{"formula": "alpha-quartz SiO2", "sg": "P3221", "case": "N on O's site next to interstitial H, charge +1, spin 1/2, about C1 symmetry, nucleus: O with 2 Si at 1.58 to 1.62 Å, 2.77 Å from the atom with the most spin", "xc": "DD-PBE0 on HSE06 geometries", "isotropic ¹⁷O HFCC [MHz]": -0.69, "¹⁷O axial hyperfine parameter b with A∥ = a + 2b [MHz]": -3.09, "quadrupolar coupling constant χ of oxygen-17 [MHz]": -5.68, "integrated spin magnetization in the atom's Voronoi volume [electrons]": 0.014}
{"formula": "indium gallium zinc oxide", "sg": "P2/m", "case": "lithium–nitrogen defect pair (Li_Zn–N_O), Ga/Zn row ordering, q = +3, point group C1", "xc": "RPBE at r2SCAN's lattice", "remark": "further local modes may be missing", "length of the shortest N–O bond at the defect center [Å]": 1.337, "⟨d(Li–O)⟩ over 2 O neighbors of the defect Li [Å]": 1.800}